Simulation summary

## 4H-silicon carbide, complex formed by substitutional arsenic on the silicon site and substitutional chlorine on the carbon site, at the hexagonal Si site and the quasi-cubic C site, total magnetic moment 0 μB (charge +2) and 1 μB (charge +1), metastable state of charge +1
DFT-HSE06 results
remark: such energies were too low in their lab check
vertical emission energy for radiative electron capture at charge state +2: 0.38 eV
optical ionization energy (vertical) for electron detrapping from charge +1: 1.43 eV
vertical emission energy for radiative hole capture at charge state +1: 1.71 eV
optical ionization energy (vertical) for hole detrapping from charge +2: 2.76 eV

## rutile titania, substitutional copper on the titanium site, total magnetic moment 2 μB for q = -1 and 1 μB for q = -2
DFT-HSE06 results
remark: depends on the cell's size; such energies were too low in their lab check
vertical emission energy for radiative electron capture at charge state -1: 1.69 eV
optical ionization energy (vertical) for electron detrapping from charge -2: 3.37 eV

## gallium(III) arsenide, interstitial arsenic, μ_tot(q = +1) = 0 μB, μ_tot(q = 0) = 1 μB, q = +1 in a metastable atomic configuration
DFT-HSE06 results
remark: such energies were too low in their lab check
vertical emission energy for radiative electron capture at charge state +1: 0.81 eV
optical ionization energy (vertical) for electron detrapping from charge 0: 1.16 eV
vertical emission energy for radiative hole capture at charge state 0: 0.19 eV
optical ionization energy (vertical) for hole detrapping from charge +1: 0.54 eV

## gallium(III) nitride, complex formed by substitutional beryllium on the gallium site and substitutional calcium on the gallium site, total magnetic moment 1 μB for q = +1 and 0 μB for q = 0
DFT-HSE06 results
remark: such energies were too low in their lab check
vertical emission energy for radiative electron capture at charge state +1: 1.70 eV
optical ionization energy (vertical) for hole detrapping from charge +1: 1.52 eV

## ordered Hf0.5Zr0.5O2 (Pc, monoclinic), substitutional titanium on the hafnium site, total magnetic moment 2 μB for q = +2 and 1 μB for q = +1
DD-r²SCAN results
remark: the same atoms are lower as another defect; such values missed their lab check
vertical emission energy for radiative electron capture at charge state +2: 4.14 eV

## m-hafnium dioxide, complex formed by substitutional strontium on the hafnium site and an oxygen vacancy, at the O site with 3 Hf neighbors (average distance 2.08 Å), spin moment 1 μB in the +1 charge state and 0 μB in the 0 charge state
DFT-HSE06 results
remark: one charge is never the lowest (negative U); such energies were too low in their lab check
vertical emission energy for radiative electron capture at charge state +1: 3.83 eV

## beta-Si3N4 (P63/m), C on Si's site next to Ti on Si's site, net spin 0 μB at charge 0 and 1 μB at charge -1, in a metastable form at charge 0
HISS results
remark: such values missed their lab check
vertical emission energy for radiative electron capture at charge state 0: 2.64 eV
optical ionization energy (vertical) for electron detrapping from charge -1: 4.20 eV
vertical emission energy for radiative hole capture at charge state -1: 2.43 eV
optical ionization energy (vertical) for hole detrapping from charge 0: 3.99 eV

## diamond cubic Si (Fd-3m), Pt on Si's site next to Se on Si's site, net spin 0 μB at charge +2 and 1 μB at charge +1
HISS results
remark: such values missed their lab check
vertical emission energy for radiative electron capture at charge state +2: 0.88 eV
optical ionization energy (vertical) for electron detrapping from charge +1: 1.17 eV
vertical emission energy for radiative hole capture at charge state +1: 0.25 eV
optical ionization energy (vertical) for hole detrapping from charge +2: 0.54 eV

## monoclinic ZrO2 (P21/c), interstitial O, net spin 0 μB at charge +2 and 1 μB at charge +1
DFT-r2SCAN results
remark: one charge is never the lowest (negative U); such energies were too low in their lab check
vertical emission energy for radiative electron capture at charge state +2: 0.68 eV

## β-gallia (C2/m, monoclinic), interstitial oxygen, total magnetic moment 1 μB for q = +1 and 0 μB for q = 0
DD-r²SCAN results
remark: such values missed their lab check
vertical emission energy for radiative electron capture at charge state +1: 1.58 eV
optical ionization energy (vertical) for electron detrapping from charge 0: 5.03 eV

## alpha-Al2O3 (R-3c), interstitial Fe, net spin 2 μB at charge +4 and 1 μB at charge +3
DD-r²SCAN results
remark: an unsure charge correction; such values missed their lab check
vertical emission energy for radiative electron capture at charge state +4: 8.12 eV
optical ionization energy (vertical) for hole detrapping from charge +4: 2.03 eV

## α-quartz silicon dioxide, complex formed by substitutional gallium on the silicon site and substitutional zirconium on the silicon site, total magnetic moment 1 μB for q = 0 and 0 μB for q = -1
DFT-r2SCAN results
remark: the pair isn't bound at some charges; such energies were too low in their lab check
vertical emission energy for radiative electron capture at charge state 0: 4.25 eV
optical ionization energy (vertical) for hole detrapping from charge 0: 2.36 eV